DFT results

With r2SCAN, we obtain for Hf<sub>3</sub>Ge(001) surface [P4<sub>2</sub>/n] (terminated by Ge (out of HfGe) over Hf (out of HfGe), Hf, 2 Hf, Hf and HfGe) an E<sub>vac</sub> − E<sub>F</sub> of 4.21 eV.
With HSE06, we obtain for F incorporated on the O sublattice (F<sub>O</sub>) in BaSr<sub>2</sub>MgSi<sub>2</sub>O<sub>8</sub> [P-3m1] (Wyckoff 2d, x = 1/3, y = 2/3, z = 1.0) a (+1/-1) defect level above the top of the valence band of 5.23 eV and a (+1/-1) defect level below the bottom of the conduction band of 1.43 eV.